Formula, Theory, Remark, Allen-Feldman thermal conductivity (100 K) [W/(m K)], Allen-Feldman thermal conductivity (150 K) [W/(m K)], Allen-Feldman thermal conductivity (200 K) [W/(m K)], Allen-Feldman thermal conductivity (250 K) [W/(m K)], Allen-Feldman thermal conductivity (400 K) [W/(m K)], Allen-Feldman thermal conductivity (500 K) [W/(m K)]
"a-Si-La-Al-O-N (cation ratio Si:La:Al = 65:30:5, N/(N+O) = 0.19)", r²SCAN+rVV10, a learned potential made the glass; this method failed its lab check; its conductivities tend to be low, 0.358, 0.497, 0.597, 0.670, 0.798, 0.843